Calculated properties

## Rh(001) on LaScO3(100) (orthorhombic perovskite structure)
r2SCAN+rVV10 results
equilibrium interface separation d_eq: 1.59 Å

## PdTe2(0001)/ZnTe(110) interface
r2SCAN+rVV10 with HSE06 band edges results
remark: this method failed a lab check: a barrier's change between two metals on one substrate
electron Schottky barrier: 1.43 eV
hole Schottky barrier: 0.601 eV

## trigonal SiO2(10-10)/cubic LaAlO3(110) interface
r2SCAN+rVV10 with HSE06 band edges results
valence-band edge of SiO2 above that of LaAlO3: -1.83 eV
conduction-band edge of SiO2 above that of LaAlO3: 1.16 eV
observed: the interface of SiO2 with LaAlO3: valence band offset 2.5 eV (LaAlO3's edge is the higher)

## P63/mmc Er(0001) on P63/mmc Lu(0001)
r2SCAN+rVV10 results
interfacial work of separation: 2.81 J/m²
shortest interatomic distance across the interface: 3.42 Å
contact potential difference V_CPD: -0.111 eV

## Pm-3m BaSnO3(100) on P42/mnm MgSb2O6(100)
r2SCAN+rVV10 with HSE06 band edges results
valence-band edge of BaSnO3 above that of MgSb2O6: 0.440 eV
conduction-band edge of BaSnO3 above that of MgSb2O6: -0.248 eV

## 1L-α-In2Se3 (tetrahedral In down) supported on MoSi2(110)
r2SCAN+rVV10 with HSE06 band edges results
remark: the sheet didn't stay whole; this method failed a lab check: a barrier's change between two contacts, against spectra
electron Schottky barrier: 0.255 eV
hole Schottky barrier: 1.28 eV

## Fd-3m Si(100) on R-3m RbLaO2(10-14)
r2SCAN+rVV10 with HSE06 band edges results
valence-band edge of Si above that of RbLaO2: 3.00 eV
conduction-band edge of Si above that of RbLaO2: -0.632 eV

## In0.4375Ga0.5625As0.625P0.375/Ga0.6875Al0.3125As, strained to GaAs (001)
HSE06+SOC results
conduction-band edge of Ga0.6875Al0.3125As above that of In0.4375Ga0.5625As0.625P0.375: 0.398 eV
valence-band edge of In0.4375Ga0.5625As0.625P0.375 above that of Ga0.6875Al0.3125As: 0.119 eV
calculated energy gap of In0.4375Ga0.5625As0.625P0.375: 1.20 eV
calculated energy gap of Ga0.6875Al0.3125As: 1.72 eV

## Im-3m V(100) on Fm-3m TiC(100), fit 2
r2SCAN+rVV10 results
interfacial work of separation: 3.59 J/m²
shortest interatomic distance across the interface: 2.06 Å
contact potential difference V_CPD: -0.838 eV

## MgBr2(0001) with a Cr2AlC(0001) overlayer
r2SCAN+rVV10 results
shortest interatomic distance across the interface: 2.71 Å
interfacial dipole energy: 1.86 eV

## Fm-3m LaS(100) on Pm-3m RuAl(100)
r2SCAN+rVV10 results
interfacial work of separation: 3.13 J/m²
shortest interatomic distance across the interface: 2.59 Å
contact potential difference V_CPD: -2.49 eV

## Ba2OTe(001) with a LiCl(100) overlayer
r2SCAN+rVV10 results
interfacial work of separation: 0.363 J/m²
shortest interatomic distance across the interface: 2.87 Å
interfacial dipole energy: 0.710 eV

## WP2(010) with a NbC(100) overlayer
r2SCAN+rVV10 results
interfacial work of separation: 1.50 J/m²
shortest interatomic distance across the interface: 1.76 Å
contact potential difference V_CPD: -1.24 eV

## cubic CdS(100) with a PrCd(100) overlayer
r2SCAN+rVV10 results
remark: this method failed a lab check: work of separation
interfacial work of separation: 2.49 J/m²

## NaCl(100)/Bi2TeO5(100) interface
r2SCAN+rVV10 with HSE06 band edges results
valence-band edge of NaCl above that of Bi2TeO5: -1.08 eV
conduction-band edge of NaCl above that of Bi2TeO5: 2.52 eV

## In0.5625Al0.0625Ga0.375As/AlSb0.25As0.75, strained to InP (001)
HSE06+SOC results
conduction-band edge of AlSb0.25As0.75 above that of In0.5625Al0.0625Ga0.375As: 0.678 eV
valence-band edge of In0.5625Al0.0625Ga0.375As above that of AlSb0.25As0.75: 0.130 eV
calculated energy gap of In0.5625Al0.0625Ga0.375As: 0.691 eV
calculated energy gap of AlSb0.25As0.75: 1.50 eV